Q: What does r²SCAN give for GaLa12Ni5 [Immm]?
A: The ωp is 2.05 eV, the r.m.s. Fermi speed is 2.35 ×10⁵ m/s, the ρ0λ product is 29.6 ×10⁻¹⁶ Ω m², the minimum unscreened plasma frequency is 1.98 eV, the maximum plasma energy ħω_p is 2.12 eV and the product of resistivity and electron mean free path along the most favourable axis is 27.1 ×10⁻¹⁶ Ω m².

Q: What does r²SCAN give for AlCa2Ga3Ir4 [P-4m2]?
A: The calcium 3d density of states at the Fermi energy per eV per calcium atom is 0.14, the iridium 5d density of states at the Fermi energy per eV per iridium atom is 0.35, the gallium 4s density of states at the Fermi energy per eV per gallium atom is 0.050, the gallium 4p density of states at the Fermi energy per eV per gallium atom is 0.26 and the aluminum 3p density of states at the Fermi energy per eV per aluminum atom is 0.23.

Q: What does r2SCAN+rVV10 shifted to the HSE06 gap give for Br4InNaTl2 [P2/m]?
A: The calculated absorption edge offset above Eg is 0.13 eV, the direct absorption edge (α = 10 μm⁻¹) is 3.14 eV, the direct contribution to the absorption coefficient at 589 nm is 1.5 per μm and the photovoltaic efficiency limit of a 0.5 μm film from direct optical transitions is 19.6 %.

Q: What does r²SCAN give for B6Eu3Rh8 [Fmmm]?
A: The enthalpy of formation is -0.70 eV/atom.

Q: What does r²SCAN give for Au5BiZn4 [P4/mmm]?
A: The C_abs/V of a small sphere in water (400–700 nm) is 11 μm²/μm³ and the C_abs/V of a small sphere in water (700–1350 nm) is 2.4 μm²/μm³.

Q: What does r2SCAN+U give for Fe2LuO4 [C2/m]?
A: The number of electrons in occupied 5d states per Lu atom is 1.2, the centroid of the occupied Lu 5d PDOS (EF = 0) is -5.31 eV, the number of electrons in occupied 4f states per Lu atom is 14, the centroid of the occupied Lu 4f PDOS (EF = 0) is -4.28 eV, the number of electrons in occupied 3d states per Fe atom is 5.9 and the centroid of the occupied Fe 3d PDOS (EF = 0) is -6.04 eV.

Q: What does r²SCAN give for Rb2KScF6 [P21/c]?
A: The effective electron mass in the b direction is 0.54 mₑ, the me* along c is 0.54 mₑ and the effective electron mass along a* is 0.55 mₑ.

Q: What does r²SCAN give for Li10Zn3Ge4O16 [P1]?
A: The number of electrons in occupied 2p states per O atom is 5.2 and the mean energy of the filled oxygen 2p states measured from the valence band edge is -1.90 eV.

Q: What does r²SCAN give for CaFeHf2N4 [Cmcm]?
A: The N(EF) including spin-orbit coupling is 0.22 per eV per atom and the cohesion energy calculated with SO coupling is 6.15 eV/atom.

Q: What does r²SCAN give for Au3Ba2Pt [Pmm2]?
A: The ε2^inter(0.5 eV) is 21, the ε2^inter(0.75 eV) is 8.7, the ε2^inter(1 eV) is 6.1, the ε2^inter(1.25 eV) is 7.8, the ε2^inter(1.5 eV) is 12 and the ε2^inter(2 eV) is 10.

Task: estimate the r2SCAN+rVV10 result for ClCuF2 [P-1].
Answer: m*e (∥ layers) 12 mₑ, me* (DOS) 12 mₑ, effective conduction band density of states (300 K) 1e+21 cm^-3, energy offset of the next same-spin conduction band 0.00 eV, ΔE from CBM to opposite-spin CBM 0.89 eV and hole effective mass mh* 2.1 mₑ

Task: estimate the r2SCAN+rVV10 result for S8Tl4UY3 [R-3m].
Answer: valence-band separation Ev1 − Ev2 within the VBM spin channel 0.08 eV

Task: estimate the r²SCAN result for Co4S8Zn [F-43m].
Answer: calculated bandgap 0.00 eV

Task: estimate the r2SCAN+rVV10 result for Rb3S8U3V [R-3m].
Answer: enthalpy of formation -1.68 eV/atom

Q: What does r²SCAN give for CuLaS3Sn [P2_1/m]?
A: The hole mass 20° off the a-axis is 3.3 mₑ, the hole effective mass along the b axis is 4.0 mₑ and the mh at 20° to the (001) plane normal is 8.8 mₑ.

Q: What does r²SCAN give for LaNO5Ta2 [P1]?
A: The Ta–N nearest-neighbor distance is 1.87 Å, the Ta–O nearest-neighbor distance is 1.89 Å and the La–O nearest-neighbor distance is 2.39 Å.